{"compound": "fluorite SiO2", "method": "MACE-MPA-0 (machine-learned potential)", "total energy with respect to the P1 structure [meV atom⁻¹]": 1119}
{"compound": "rhombohedral KIO3", "space_group": "R3m", "system": "R3 symmetry before relaxation", "method": "SevenNet-0 (machine-learned potential)", "remark": "doubtful", "total energy with respect to the P1 structure [meV atom⁻¹]": 5.89}
{"compound": "ordered Ge0.125Si0.875", "space_group": "P-43m", "method": "PBE", "remark": "doubtful: it includes the strain energy of another functional's geometry", "total energy with respect to the P1 structure [meV atom⁻¹]": 0.50}
{"compound": "AlSb", "space_group": "Pa-3", "method": "r2SCAN", "remark": "doubtful: it includes the strain energy of another functional's geometry", "total energy with respect to the P1 structure [meV atom⁻¹]": -251.5}